Calculated properties

r2SCAN meta-GGA run on (111)-oriented B2 ScIr surface, top layer Sc, then Ir finished: workfunction = 3.0 eV
r2SCAN+rVV10 with HSE06 band edges run on Mg2HgZnSe4 (I-42m), interstitial H, in the growth that favours it most finished: energy of formation for net charge +1 with the electron chemical potential at the VBM = 0.24 eV, energy of formation for net charge -1 with the electron chemical potential at the VBM = 3.75 eV
r2SCAN meta-GGA run on (110)-oriented Li₄Ga₃Si₃O₁₂Br surface (P4̄3n), top layer half a layer of Li₂Br, then O, from the bulk band edges finished: VBM depth below vacuum = 8.1 eV
HSE06 hybrid DFT run on hafnium oxide (Pca2₁), silicon-lanthanum pair (Si_Hf–La_Hf) (remark: the host may rearrange around La_Hf–Si_Hf(+1); the host may rearrange around La_Hf–Si_Hf(+2)) finished: double donor level (+/2+) above E_v = 0.41 eV, double donor level (+/2+) below E_c = 5.68 eV
r2SCAN meta-GGA run on (201)-oriented Ti₃VN₄ surface (Cmmm), top layer Ti₃VN₄, then Ti₃VN₄ finished: workfunction = 2.9 eV
r2SCAN meta-GGA run on (001)-oriented YCr₂Si₂ surface (I4/mmm), top layer half a layer of Y, then Si finished: γ_surf = 2.1 J m-2
r2SCAN meta-GGA run on HfSiO4 (I41/amd), Si on Hf's site next to a vacancy of Hf (remark: the host may rearrange around Si_Hf–v_Hf(+1); the host may rearrange around v_Hf(+1)) finished: complex binding energy (positive = bound) for (Si_Hf-V_Hf)⁺ from Si_Hf⁰ + V_Hf⁺ = 2.26 eV
r2SCAN meta-GGA run on (210)-oriented SrGa₂As₂ surface (P2/m), top layer Ga, then 2 Ga finished: isotropic surface stress f (tensile positive) = 0.3 N/m
r2SCAN+rVV10 run on Ba2MgBiSb (Cmc21), (010) surface, ending in Ba over Bi, from the bulk band edges finished: electron affinity = 2.2 eV
r2SCAN+U run on BiNi₂BP₂O₁₀ (P2₁/m), neutral bismuth vacancy (V_Bi), Bi-rich conditions finished: ΔE_f = 8.2 eV
r2SCAN meta-GGA run on Ga0.969B0.031P (F-43m), random alloy finished: average Ga–P bond length = 2.36 Å, average B–P bond length = 2.06 Å
r2SCAN+rVV10 with HSE06 band edges run on MgCd₄S₅ (R3m), sulfur-site nitrogen (N_S), at (0, 0, 0.35) on Wyckoff site 3a, growth optimized to form this defect (remark: further charges may be stable) finished: energy of formation for net charge +2 with the electron chemical potential at the VBM = 2.89 eV, energy of formation for net charge +1 with the electron chemical potential at the VBM = 3.19 eV, energy of formation for net charge 0 with the electron chemical potential at the VBM = 3.32 eV, energy of formation for net charge -1 with the electron chemical potential at the VBM = 3.89 eV
r2SCAN+rVV10 with HSE06 band edges run on AgMg2InSe4 (I-42m), In on Mg's site, in the growth that favours it most (remark: further charges may be stable) finished: energy of formation for net charge +1 with the electron chemical potential at the VBM = -1.16 eV, energy of formation for net charge -1 with the electron chemical potential at the VBM = 3.51 eV
r2SCAN+rVV10 on a learned potential's paths run on BaTbAgTe₃ (Cmcm), silver diffusing interstitially, ion charge: 1, path: the easiest that leads in all three directions finished: E_m (3D) = 1.25 eV
HSE06 hybrid DFT run on ZnGaAsS (R3m), gallium vacancy (V_Ga) (remark: further charges may be stable) finished: transition level (-/+) above E_v = 0.76 eV, transition level (-/+) below E_c = 1.16 eV, double acceptor level (2-/-) above E_v = 0.82 eV, double acceptor level (2-/-) below E_c = 1.10 eV, triple acceptor level (3-/2-) above E_v = 1.43 eV, triple acceptor level (3-/2-) below E_c = 0.49 eV
r2SCAN+rVV10 run on Sc3SeBr7 (P3m1) finished: calculated band gap = 2.6 eV
HSE06 hybrid DFT run on (001)-oriented beta-calcium chromite surface, top layer O, then CaO, from the bulk band edges finished: VBM depth below vacuum = 6.4 eV
HSE06 hybrid DFT run on MgCd₃O₄ (Pmmm), interstitial magnesium (Mgᵢ) (remark: further charges may be stable) finished: double donor level (+/2+) above E_v = 1.27 eV, double donor level (+/2+) below E_c = 0.01 eV, donor level (0/+) above E_v = 1.29 eV, donor ionization energy (0/+) = 0.00 eV
r2SCAN with HSE06 band edges run on MoTeO₆ (R3̄), interstitial molybdenum (Moᵢ) (remark: further charges may be stable) finished: N_unpaired (q = +6) = 0.00, N_unpaired (q = +5) = 1, N_unpaired (q = +4) = 0.00, N_unpaired (q = +2) = 0.00
r2SCAN meta-GGA run on Gd₀.₆₂₅Y₀.₃₇₅NbO₄ (C2/c), randomly mixed alloy finished: average Gd–O bond length = 2.39 Å, average Y–O bond length = 2.37 Å
HSE06 hybrid DFT run on Pr₃WO₆(BO₃) (P6₃), (101̄0) facet, top layer 2 O, then O, from the bulk band edges (remark: 4f levels left out) finished: VBM depth below vacuum = 8.3 eV
r2SCAN meta-GGA run on (010)-oriented Ca₅In₂N₄ surface (Cmce), top layer N, then Ca and, on the other side, top layer Ca, then InN finished: average surface energy = 1.04 J m-2, mean surface stress (f_xx + f_yy)/2 (tension positive) = 0.8 N/m
r2SCAN meta-GGA run on (100)-oriented YZn₃ surface (Pnma), top layer Zn, then Zn finished: surface relaxation Δz of the outer Zn atoms (relative to the slab center, outward positive) = -0.25 Å
r2SCAN+rVV10 with HSE06 band edges run on Mg2ZnTe3 (Cc), Zn vacancy finished: double acceptor level (2-/-) above E_v = 1.31 eV, double acceptor level (2-/-) below E_c = 1.62 eV
r2SCAN meta-GGA run on HfMnSb2 (P-3m1), dilute Al solute (remark: it replaces Mn; with a chemical potential of -0.35 eV for the replaced atom) finished: heat of solution with respect to the pure elemental solute = 0.17 eV
HSE06 hybrid DFT run on indium phosphide, oxygen-nitrogen pair (O_P–N_P) finished: complex binding energy (positive = bound) for p-type limit, E_F = E_v = 0.13 eV, complex binding energy (positive = bound) for E_F = E_v + E_g/2 = 0.13 eV, complex binding energy (positive = bound) for n-type limit, E_F = E_c = 0.24 eV, complex binding energy (positive = bound) for neutral defects = 0.12 eV
DD-RSH-CAM run on SrAl2O4 (P21), Si on Al's site, site 2a at 0.22 0.32 0.71 finished: transition level (-/+) above E_v = 7.71 eV, transition level (-/+) below E_c = 0.58 eV
r2SCAN meta-GGA run on (111)-oriented Fe₂NiSi surface (F4̄3m), top layer half a layer of Ni, then Fe finished: workfunction = 4.3 eV
r2SCAN meta-GGA run on Nb14S5 (Pnma), Nb and S on each other's sites, charge: 0 finished: swap energy ΔE_swap for two nearby atoms = 1.88 eV
r2SCAN with HSE06 band edges run on Na2CuH3 (Cmce), Cu on Na's site, site 8f at 0 0.05 0.15 finished: N_unpaired (q = +1) = 1, N_unpaired (q = 0) = 0.00, N_unpaired (q = -2) = 0.00
r2SCAN meta-GGA run on (001)-oriented CaGe surface (Cmcm), top layer CaGe, then CaGe finished: γ_surf = 0.7 J m-2
r2SCAN+rVV10 run on (0001)-oriented Zr₂PS₂ surface (R3̄m), top layer S, then Zr finished: surface relaxation Δz of the outer S atoms (relative to the slab center, outward positive) = 0.00 Å